Computed values

| Compound | Space group | Case | Functional | Remark | Result |
|---|---|---|---|---|---|
| bare tungsten(110) | - | reaction Mo(CO)6 → Mo(CO)5* + CO* at a full inhibitor layer of 1,2,4-triazole (bound by triazole → C2H3N3*; 2.7 per nm²), less one molecule per cell,, supercell area 1.48 nm², p_gas = 10 Pa | transition-state theory on rev-vdW-DF2//r²SCAN+rVV10 | not checked against measurements; an unconfirmed saddle; with estimated vibrations | activation energy of the reaction from the adsorbed state, from the local Arrhenius slope at 250 °C 0.76 eV; log10 of the rate constant from the adsorbed state in s⁻¹ at 250 °C 5.8; log10 of the back-reaction rate constant in s⁻¹ at 250 °C 11.9; log10(r_fwd / s⁻¹) per site at 250 °C, reverse reaction neglected 4.1 |
| HfO₄Zr | P2₁ | Ti replacing Zr (TiZr), chemically ordered alloy | r²SCAN with HSE06 band edges | this method missed its lab check | lowest stable defect charge state -2 e |
| hydrolytic Si–N scission mediated by aqueous H₃PO₄ in a Si(OH)₃-NH₂ cluster representing silicon nitride | - | 3 additional explicit H₂O, etchant at 1 mol L⁻¹, associative reaction path | ωB97M-V/C-PCM//B3LYP-D4 | this method missed its lab check; in ωB97M-V/SMD it lies below a neighboring minimum, so is no barrier from that side | Gibbs free energy of the second transition state (H transfer) relative to the separated reactants at 25 °C -0.5 kJ mol⁻¹ |
| gaseous GaMe(AsH3) | - | name: (arsine)(methyl)gallium | PBE0-D3(BJ)//ωB97X-D3(BJ) | not checked against measurements; more diffuse functions might bind the anion more; the ion is at best metastable | adiabatic electron affinity 0.15 eV; anion vertical detachment energy 0.26 eV |
| a-InGaZnO₄ at a low density of 5.53 g/cm³ | - | Zn atom (bonded to 4 O; 3.42 Å from the defect) at an O vacancy (charge 0; the missing O was bonded to 1 In, 2 Ga and 1 Zn; nearest metals Ga at 1.7 Å, Zn at 1.8 Å, In at 2.4 Å, Ga at 2.5 Å and Ga at 3.4 Å) | r2SCAN | not checked against measurements; a learned potential made the glass; with the core hole its sign may differ | initial-state Zn 1s core-level binding energy shift relative to the Zn average in the defect-free film 0.03 eV; Zn 1s BE shift (initial state only, same atom, defective minus pristine) 0.05 eV |
| gaseous BCl2(OiPr) | - | name: dichloro(isopropoxy)borane | ωB97M-V//ωB97X-D3(BJ) | not checked against measurements; the ion is at best metastable; a dipole-bound anion wouldn't show in this basis | adiabatic electron affinity -0.39 eV |
| amorphous In-Ga-Zn oxide (In:Ga:Zn = 4:1:1) | - | Ga atom (bonded to 5 O; 3.94 Å from the defect) at an O vacancy (charge 0; the missing O was bonded to 2 In and 2 Ga; nearest metals Ga at 1.5 Å, Ga at 1.7 Å, In at 2.3 Å, In at 2.4 Å and Ga at 3.4 Å) | LAK on r²SCAN geometries | such values missed their lab check; a learned potential made the glass; the structure isn't a minimum in HSE06 | NQCC C_Q for Ga-71 17.3 MHz |
| an adlayer of atomic Cl on Al-terminated Al3Ta(110) | - | 1.4 nm² cell | rev-vdW-DF2 | not checked against measurements; the surface itself rearranges; at best metastable in rev-vdW-DF2; lies above a mixture of thinner and denser layers in rev-vdW-DF2; may be far too high, as forms that rebuild the surface were set aside | E_form per adsorbate (mean, 10.8 nm⁻², Cl₂(g) reference) -1.95 eV; E_form per adsorbate (mean, 11.5 nm⁻², Cl₂(g) reference) -1.86 eV |
| gaseous TiCpH | - | name: (cyclopentadienyl)hydridotitanium | binary-encounter-Bethe (BEB) theory on Hartree-Fock orbitals with an ωB97M-V threshold | not checked against measurements; Hartree-Fock's electronic state may differ from DFT's | peak value of the total electron ionisation cross-section Q_ion 14.9 Å²; electron energy at the ionization cross section maximum 72 eV |
| CH2OH adsorbed on Al-terminated Al3Ti(110) | - | - | optB88-vdW//rev-vdW-DF2 | the same calculation in rev-vdW-DF2 missed its lab check | formation energy relative to CH₄(g), H₂O(g) and H₂(g) 0.89 eV |
| N_O in amorphous Ga-Zn oxide (Ga:Zn = 2:1) | - | on a threefold-coordinated O site with Ga neighbors at 1.84, 1.86 and 1.89 Å in the pristine host | HSE06 (relaxed in HSE06) | a learned potential made the glass; not checked against measurements, and a related check on crystals missed; one site in one model | reaction energy ΔE for V_O (charge 0) + ½N₂ → filled site (charge -1) with EF at the conduction band minimum (negative if favourable) -1.07 eV; reaction energy ΔE for V_O (charge +2) + ½N₂ → filled site (charge -1) with EF at the conduction band minimum (negative if favourable) -2.34 eV |
| one excess H2O in molecular or dissociated (2 OH) form in a-InGaZnO (In/Ga/Zn = 1/3/2) | - | at a site beside a void where it rests at charge 0 as two hydroxyls, with O bonded to Zn at 2.09 Å, In at 2.27 Å, In at 2.31 Å, and O bonded to Ga at 2.00 Å, Ga at 2.05 Å | DD-PBE0 | a learned potential made the glass; not checked against measurements, and a related check on crystals missed; one site in one model | E_2OH − E_molecule -0.04 eV |
| Si(100)-(2×1), with one OH and one H on each dimer, and every OH on the same side of the row | - | etch step (*Si)2(*SiH)Si(OH) + HCl(g) → (*Si)2(*SiH)SiCl + H2O(g) (HCl replacing OH), 1.18 nm² cell | HSE06-D3(BJ)//r²SCAN+rVV10 | r2SCAN+rVV10 missed its lab check on barriers | intrinsic activation energy (relative to the adsorbed reactant) 0.58 eV; energy of the transition state relative to the isolated reactants 0.06 eV; Ea,rev (from the adsorbed products) 0.79 eV |
| Sr substituting for Zn at the 180° domain wall on (213̄0) in wurtzite ZnO | - | IDB* structure, kink-kink separation 2.5 cells, kink-mediated wall motion using the existing kinks, defect charge state q = 0, areal density 1/(89 Å²) on the wall | LDA on r²SCAN+rVV10 geometries | not checked against measurements | defect–domain-wall binding energy (positive = attractive) 0.140 eV; absolute energy difference between the two domains 0.001 eV |
| hydrogenated amorphous silicon carbon nitride (SiCN:H) with 39 at.% H (model composition Si₃₆N₂₂C₂₈H₅₄) | - | reaction Si-CH3 + HBr → Si-Br + CH4 of one molecule with one Si-CH3 bond, at one 1.87 Å bond taken as typical, where the attacked silicon bonds to 1 H and 3 C and the departing carbon to 3 H and 1 Si, making angles of 105°, 113° and 114° with the bond | transition-state theory on r²SCAN+rVV10 | not checked against measurements; the glass is a bond-switching model; may be several orders of magnitude too high; a higher saddle may lie on the way; no tunnelling or back reaction | decadic logarithm of the rate coefficient in s⁻¹ for a molecule in the site neighbouring the bond at 25 °C -5.9; decadic logarithm of the rate in s⁻¹, normalised per bond, with the dissolved molecules in equilibrium with 1 bar of gas at 25 °C -11.1 |
| gas-phase proton-transfer reaction SiH₂Cl₂ + H₂O₂ → SiH₂ClOOH + HCl | - | - | transition-state theory with Eckart tunneling on r²SCAN-D4//ωB97X-D3(BJ) | the same calculation in ωB97M-V missed its lab check on rates; part of the path wasn't followed, so the barrier may be higher | log₁₀ of the rate coefficient in cm³ molecule⁻¹ s⁻¹ at 100 °C in the high-pressure limit -21.8; log₁₀ of the rate coefficient in cm³ molecule⁻¹ s⁻¹ at 200 °C in the high-pressure limit -20.1; log₁₀ of the rate coefficient in cm³ molecule⁻¹ s⁻¹ at 300 °C in the high-pressure limit -19.0; log₁₀ of the rate coefficient in cm³ molecule⁻¹ s⁻¹ at 400 °C in the high-pressure limit -18.2 |
| the reaction SiCl3F* → SiCl3* + F* on Si-terminated C54-TiSi2(111) | - | - | harmonic transition-state theory on rev-vdW-DF2 | this method missed its lab check on barriers; DFT didn't follow the whole path | base-10 logarithm of the forward reaction rate constant in s⁻¹ at 200 °C 4.2; base-10 logarithm of the forward reaction rate constant in s⁻¹ at 300 °C 5.6; base-10 logarithm of the forward reaction rate constant in s⁻¹ at 400 °C 6.5; log10 of the reverse rate constant in s⁻¹ at 300 °C, per site at unit coverages 2.0; log10 of the reactive sticking coefficient at 300 °C -7.7 |
| Ga₂O₃ in the amorphous phase | - | O atom (bonded to 3 Ga; 3.29 Å from the defect) at an O vacancy (charge +2; the missing O was bonded to 2 Ga; nearest metals Ga at 2.4 Å, Ga at 2.7 Å, Ga at 3.0 Å, Ga at 3.3 Å and Ga at 3.5 Å) | r2SCAN | such values missed their lab check; a learned potential made the glass | ¹⁷O quadrupolar coupling constant C_Q 5.79 MHz; ηQ 0.26 |
| *SiH₂OC(CF₃)(CHC(CF₃)(O)) dissociation to *hfac + *SiH₂ on Ir(111) | - | hfac: hexafluoroacetylacetonate | rev-vdW-DF2 | further bonds break past the saddle | length of the breaking O-Si bond in the transition state 2.38 angstrom; absolute value of the transition-state imaginary frequency, frozen slab 203 1/cm; q_ads(TS), net Bader charge -0.13 e; ZPE(TS) − ZPE(reactant state) -0.05 eV |
| gas-phase dissociative ionization e⁻ + ZnCl(OEt) → ZnCl + OEt⁺ (rearranged) + 2 e⁻ | - | - | r²SCAN-D4//ωB97X-D3(BJ) | not checked against measurements | thermodynamic energy threshold E_thr at 0 K 9.75 eV |
| atomic silicon overlayer on the ruthenium (101̄5) surface | - | in-plane cell area 1.35 nm² | rev-vdW-DF2 | - | work function Φ at 0.7 nm⁻² 4.91 eV; average net Bader charge on each adsorbate at 0.7 nm^-2 0.29 e; work function Φ at 3.0 nm⁻² 5.05 eV; average net Bader charge on each adsorbate at 3.0 nm^-2 0.27 e; work function Φ at 5.9 nm⁻² 4.97 eV; average net Bader charge on each adsorbate at 5.9 nm^-2 0.30 e |
| molybdenite (MoS₂) | P6₃/mmc | Fe at an interstitial site (Feᵢ) | HSE06 | a lower state may be missing; this method missed its lab check on levels | zero-phonon line energy E_ZPL for capture of an electron by the defect with charge +2 0.98 eV; Franck–Condon shift for electron capture at charge +2 0.09 eV; emission peak energy for radiative electron capture in charge state +2 0.89 eV; FWHM at room temperature of the luminescence from electron capture by a centre of charge +2 0.17 eV |
| bare copper(111) | - | reaction Hf(NMe2)4 → C8H23HfN4* + H* (by C-H scission; Hf(NMe2)4 = tetrakis(dimethylamido)hafnium) at a full inhibitor layer of butylphosphonic acid (bound by BuPO3H2 → PC4H10O3* + ½ H2; 5.4 per nm²), supercell area 1.48 nm², p_gas = 10 Pa | transition-state theory on optB88-vdW//r²SCAN+rVV10 | not checked against measurements; a surface atom is drawn up, over an unknown barrier; from a constrained structure, not a true saddle; the final products' energy is unknown; with estimated vibrations | log10 of the net rate per site in s⁻¹ at 150 °C, ignoring competing reactions -37.9; log10 of the net rate per site in s⁻¹ at 250 °C, ignoring competing reactions -31.7; log10 of the net rate per site in s⁻¹ at 350 °C, ignoring competing reactions -27.4 |
| gas-phase dissociative electron attachment e⁻ + RhMeF → RhMe⁻ + F | - | - | ωB97M-V//ωB97X-D3(BJ) | not checked against measurements | thermodynamic energy threshold E_thr at 0 K 3.08 eV |